When Mg₂Y₆Ga₃Si (#107) is calculated with r²SCAN, the a-axis length is 5.138 angstrom, the lattice parameter c is 21.77 angstrom, the theoretical density is 4.733 g/cm³, the average nearest-neighbor distance is 3.096 angstrom, the d_min(Y–first shell) is 3.044 angstrom and the longest center-to-vertex distance in the Y coordination polyhedron is 3.633 angstrom.
When A15 V₃Ga (#223) is calculated with r²SCAN, the a-axis length is 4.754 angstrom, the theoretical density is 6.881 g/cm³, the average nearest-neighbor distance is 2.447 angstrom, the d_min(V–first shell) is 2.377 angstrom and the longest center-to-vertex distance in the V coordination polyhedron is 2.911 angstrom. In the lab, it shows a = 4.817 Å (A15) and a density of 6.6 g/cm³ (A15 (Cr3Si type)).
We ran r²SCAN on Sr₅Se₄Te (#71) (uniaxial [001] strain of +3.6%) and found that its a-axis length is 4.427 angstrom, its lattice parameter b is 6.356 angstrom, its lattice parameter c is 23.31 angstrom, its theoretical density is 4.463 g/cm³, its average nearest-neighbor distance is 3.162 angstrom and its d_min(Te–first shell) is 3.178 angstrom.
When NiAs-type CoS (#194) is calculated with r²SCAN, the a-axis length is 3.300 angstrom, the lattice parameter c is 5.226 angstrom, the theoretical density is 6.133 g/cm³, the average nearest-neighbor distance is 2.310 angstrom and the average bond length from Co to its 6 closest atoms is 2.310 angstrom. In the lab, it shows a = 3.374, c = 5.188 Å (B8) and a density of 5.45 g/cm³ (sulfur-rich CoS1+x, x = 0.04-0.13).
When ZnAlNO (#26) is calculated with r²SCAN, the a-axis length is 3.146 angstrom, the lattice parameter b is 5.519 angstrom, the lattice parameter c is 5.089 angstrom, the theoretical density is 4.599 g/cm³ and the average nearest-neighbor distance is 1.864 angstrom.
We ran HSE06 on KAg₂VO₄ (#121) and found that its a-axis length is 5.822 angstrom, its lattice parameter c is 7.470 angstrom, its theoretical density is 4.850 g/cm³ and its average nearest-neighbor distance is 2.014 angstrom.
When Cd₄SSe₃ (#31) (external pressure of 1.5 GPa) is calculated with HSE06, the a-axis length is 8.526 angstrom, the lattice parameter b is 7.384 angstrom, the lattice parameter c is 6.948 angstrom, the theoretical density is 5.456 g/cm³, the average nearest-neighbor distance is 2.569 angstrom and the d_min(Cd–first shell) is 2.531 angstrom.
We ran r²SCAN on Hf₂Cr₃Mn (#166) (uniaxial [112̄0] strain of +1.2%) and found that its a-axis length is 4.961 angstrom, its lattice parameter c is 12.11 angstrom, its theoretical density is 10.87 g/cm³, its average nearest-neighbor distance is 2.614 angstrom, its d_min(Mn–first shell) is 2.474 angstrom and its longest center-to-vertex distance in the Mn coordination polyhedron is 2.480 angstrom.
We ran r²SCAN on NaLiCdO₂ (#156) and found that its a-axis length is 3.383 angstrom, its lattice parameter c is 6.235 angstrom, its theoretical density is 4.686 g/cm³ and its average nearest-neighbor distance is 2.141 angstrom.
We ran r²SCAN on Sn3Ge5 (P-4m2) (+1.5% biaxial strain in the (110) plane) and found that its a-axis length is 4.259 angstrom, its lattice parameter c is 12.24 angstrom, its theoretical density is 5.379 g/cm³, its average nearest-neighbor distance is 2.608 angstrom, its d_min(Ge–first shell) is 2.539 angstrom and its longest center-to-vertex distance in the Ge coordination polyhedron is 2.655 angstrom.
When PdNi₂InSb (#156) is calculated with r²SCAN, the a-axis length is 4.200 angstrom, the lattice parameter c is 5.351 angstrom, the theoretical density is 9.350 g/cm³, the average nearest-neighbor distance is 2.559 angstrom, the d_min(Sb–first shell) is 2.433 angstrom and the longest center-to-vertex distance in the Sb coordination polyhedron is 2.899 angstrom.
We ran r2SCAN+D3(BJ) on 3R-NbSe2 (R3m) (-0.5% uniaxial strain along [11-20]) and found that its a-axis length is 3.458 angstrom, its lattice parameter c is 19.16 angstrom, its theoretical density is 6.317 g/cm³, its average nearest-neighbor distance is 2.595 angstrom, its d_min(Se–first shell) is 2.593 angstrom and its longest center-to-vertex distance in the Se coordination polyhedron is 2.602 angstrom. In experiments on unstrained NbSe2 (3R, R3m), a = 3.45 Å. In experiments on unstrained NbSe2 (P63/mmc), the density is 6.3 g/cm³.